Calculated properties

According to DFT-r2SCAN, a (0 0 1)-oriented orthorhombic AsPd₄Si surface (Pnma, No. 62) has a work function of 4.79 eV.
At the r²SCAN+rVV10 level, monoclinic Cu₂MnTe₃ (P2₁/m, No. 11) shows a net moment of 0.59 μB/atom.
According to DFT-r2SCAN, a (1 0 0)-oriented cubic Al₂NNb₃ surface (P4₁32, No. 213) has a surface energy of 2.49 J/m2.
At the DFT-r2SCAN level, a (1 0 1)-oriented orthorhombic AsHfMn surface (Pnma, No. 62) shows a work function of 3.82 eV.
At the DFT-r2SCAN level, tetragonal AgO₂ (P4₂/mnm, No. 136) shows a volume of 11.6 Å³/atom.
At the DFT-r2SCAN level, a (1 1 1)-oriented orthorhombic Fe₃Mn₅ surface (Cmmm, No. 65) shows a surface energy of 2.19 J/m2.
At the DD-RSH-CAM, as a correction to r²SCAN level, a (101̄0)-oriented hexagonal O₈SiSn₆ surface (P6₃mc, No. 186) (remark: the crystal distorts in a learned potential) shows an electron affinity by DD-RSH-CAM of 2.93 eV and an ionisation energy by DD-RSH-CAM at the most stable face of 5.96 eV.
According to DFT-r2SCAN, a (1 1 0)-oriented orthorhombic Ca₂Pt₄Zn₃ surface (Cmce, No. 64) has a surface energy of 1.32 J/m2.
At the the study of adsorption in HSE06 (starting from r²SCAN's structures) level, a (1 0 3)-oriented tetragonal DyNi₂P₂ surface (I4/mmm, No. 139) shows an adsorption energy of COOH by HSE06 of -1.24 eV, an adsorption energy of COOH less that of HCOO by HSE06 of 1.238 eV and an adsorption energy of HCOO by HSE06 of -2.48 eV.
According to DFT-r2SCAN, Sᵢ in orthorhombic GeNb₅ (Cmmm, No. 65) has a binding energy of one added S atom of -0.08 eV, a volume that one added S atom takes up of 19.4 Å³ and a change of the cell's net moment with one S atom added of 0.00 μB.
At the DFT-HSE06 level, monoclinic AlO₄Ta (P2/c, No. 13) shows a computed band gap of 5.32 eV.
At the r²SCAN+rVV10 level, a (101̄0)-oriented rhombohedral Ga₇Te₁₀ surface (R32, No. 155) shows a surface energy of 0.38 J/m2.
According to DFT-PBEsol, tetragonal SbV₂ (I4/mmm, No. 139) has a bulk modulus of 120 GPa.
According to DFT-r2SCAN, α-Ta5Si3 (I4/mcm) has a bulk modulus of 225 GPa.
At the DFT-r2SCAN level, orthorhombic Ge₄Y₂Zr₃ (Pnma, No. 62) shows a bulk modulus of 105 GPa.
According to DFT-r2SCAN, a (1 0 2)-oriented tetragonal FeGeV₂ surface (P4₂/mmc, No. 131) has a work function of 4.43 eV.